* tetragonal CaIrFeGe2 [I-4m2]: PET-OMat-S (machine-learned potential) lowest zone-center optical phonon frequency (negative if imaginary) 106.5 1/cm
* tetragonal TiPt3 [I4/mmm]: HSE06 N(E) within ~0.2 eV of E_F 0.365 states/eV per atom, ⟨v_F⟩ 5.331 10⁵ m/s
* tetragonal Mg2Au4AgZn [P4/mmm]: r²SCAN (remark: doubtful: the k-mesh, or the interpolation on it, may be too coarse) lattice parameter a 4.331 Å, unit-cell parameter c 7.211 Å
* rhombohedral BaCu4P2 [R-3m]: PET-MAD-S 1.6 (machine-learned potential) lowest zone-center optical phonon frequency (negative if imaginary) 70.06 1/cm
* Ca2Pd4ZnGe3 [P-4m2], Ag substituting for Pd (site 1 of 3), 1 in 16: PBEsol substitutional energy 1.10 eV
* monoclinic La4Ir2Rh (110) [C2/m], 12.2 Å slab: HSE06 vacuum work function 2.59 eV
* hexagonal Sc2SbSe (11-20) [P-6m2], 5.9 Å slab: PET-OMat-S (machine-learned potential) surface energy σ 0.93 J/m^2
* tetragonal BaCu2O2 [I4_1/amd]: MACE-MPA-0 (machine-learned potential) E_f -1.43 eV per atom
* Sc3As2Te [P63/mmc], Cl substituting for Te, 1 in 8: HSE06 N(E) within ~0.4 eV of E_F 0.259 states/eV per atom
* KSnBr3 [Cmcm], (100) surface, 8.6 Å film: PBEsol electron affinity (EA) 2.85 eV
* Ba2InTe4 [P21/m], (100) surface, 7.8 Å film: r²SCAN+SOC calculated VBM–CBM gap 0.00 eV
* monoclinic HfSn4Se10 [C2/m], Se-site Sb (Sb(Se)) (site 4 of 5), 1-in-20 replacement: r²SCAN+D3(BJ) (remark: doubtful: a label or description may not fit the structure that was computed) ⟨d⟩ from the doped site to its 3 NNs 2.825 Å